DFT results

Crystal; Symmetry; Theory; D(EF) [per eV per atom]
tetragonal MgCoPd₆; P4/mmm; r²SCAN; 1.02
orthorhombic Ag₅ZnGa₂; Immm; r²SCAN; 0.28
orthorhombic Ag₃GeF₆; Pnnm; r²SCAN; 0.20
tetragonal Y₂MgIr₃Si₄; P-4m2; r²SCAN; 0.41
tetragonal La₂Ag₂Sn; P4/mbm; r²SCAN; 0.60
orthorhombic Co₂TaTe₂; Pnma; r²SCAN+rVV10; 0.29
tetragonal Ni₂RhPt; I-4m2; r²SCAN; 0.89
Pd6Ag3Ga; P21/m; r²SCAN; 0.44